When Ba3SrMg2Si4O14 (space group Cm) is calculated with r²SCAN, the elastic constant C44 is 42.9 GPa, the elastic constant C55 is 45.3 GPa, the elastic constant C66 is 41.9 GPa, the elastic constant C15 is -0.3 GPa, the elastic constant C25 is -1.2 GPa and the elastic constant C35 is -1.9 GPa.

When GaInN2 (space group No. 26) is calculated with r²SCAN, the elastic constant C11 is 274 GPa, the elastic constant C12 is 116 GPa, the elastic constant C13 is 92.8 GPa, the elastic constant C22 is 284 GPa, the elastic constant C23 is 103 GPa and the elastic constant C33 is 306 GPa.